Task: estimate the r²SCAN+rVV10 result for a sheet of Td-WTe2 (1 layer).
Answer: density of states within about 0.2 eV of the Fermi level 0.149 states/eV per atom

Task: estimate the r2SCAN result for the (111) ScMg3 surface in Pm-3m (7.8 Å film).
Answer: work function 3.7 eV

Q: What does PBEsol give for Ga substituting for Pb (next to 3 Se and 3 Te) in Pb3Se2Te in P-3m1 (under -1.5% of biaxial strain in the (0001) plane ({111} on the underlying cubic axes), 16.7% Ga) (remark: doubtful)?
A: The net spin moment of the cell is 0.469 μB and the largest spin moment on one atom is 0.089 μB.

Task: estimate the BLYP result for the (010) GeSiP2 surface in Cm (5.2 Å film).
Answer: work function 4.8 eV